Simulation summary

formula	system	method	remark	size of the largest atomic moment (in its PAW sphere) [μB]
one NH3 molecule on free-standing monolayer 1H-MoS2 with a vacancy of one Mo and all its six S neighbours	at the transition state for passing through	r2SCAN+rVV10	the gas bonds to the opening on its way, and may stay there; the molecule can also react with the sheet	0.84